DFT results

AlGa₂B₃N₂As₄ (Cm) / PET-MAD-S 1.6 (machine-learned potential) / polycrystalline shear wave velocity 3.967 km/s / Debye characteristic temperature from elastic data 536.5 K
Sn₂HfGeO₈ (Cmm2) / DFT (PBEsol) / polycrystalline shear wave velocity 3.696 km/s / Debye characteristic temperature from elastic data 543.3 K
Cu2Ti4SbP5 (Fmm2) / PET-OMAD-S (machine-learned potential) / polycrystalline shear wave velocity 3.375 km/s / Debye characteristic temperature from elastic data 456.8 K
Cu2CdSiSTe3 (Cm) / DFT (PBEsol) / polycrystalline shear wave velocity 2.065 km/s / Debye characteristic temperature from elastic data 236.1 K
HgAgPSe₄ (Pc) / DFT (PBEsol) / polycrystalline shear wave velocity 1.600 km/s / Debye characteristic temperature from elastic data 184.3 K
IrRh₃Cu intermetallic (Cm) / DFT (PBEsol) / polycrystalline shear wave velocity 3.171 km/s / Debye characteristic temperature from elastic data 444.8 K
Mo₃WO₁₂ (molybdenum tungsten oxide) (P1) / HSE06 hybrid DFT / polycrystalline shear wave velocity 2.409 km/s / Debye characteristic temperature from elastic data 332.1 K
AgPt2Cu (Pmmm) / DFT (PBEsol) / polycrystalline shear wave velocity 1.699 km/s / Debye characteristic temperature from elastic data 234.4 K
MoW₃N₈ (molybdenum tungsten nitride) (P6̄m2) / DFT (PBEsol) / polycrystalline shear wave velocity 4.584 km/s / Debye characteristic temperature from elastic data 717.3 K
Mg₆HgO₇ (magnesium mercury oxide) (Immm) / DFT (PBEsol) / polycrystalline shear wave velocity 3.966 km/s / Debye characteristic temperature from elastic data 606.0 K
Zn₄Mg₂Se₃S₂Te (P1) / PET-MAD-S 1.6 (machine-learned potential) / polycrystalline shear wave velocity 2.333 km/s / Debye characteristic temperature from elastic data 270.8 K
RuCo2Ni2 (R-3m) / DFT (PBEsol) / polycrystalline shear wave velocity 3.486 km/s / Debye characteristic temperature from elastic data 518.2 K